p(2×2) asymmetric-dimer model of clean Si(100), one impact of a neutral 25 eV Br atom, perpendicular incidence, nominal impact point 0.1 Å from the topmost Si, incidence axis 0.10 Å from Si in the top layer and 1.82 Å from Si 1.4 Å below that layer, T_s = 0 K by r²SCAN (remark: not checked against measurements; not converged with the k-mesh; one trajectory, not a mean) → lasting energy change (of the relaxed slab holding the Br and whatever left it, at rest, over the untouched slab and the free projectile) 2.33 eV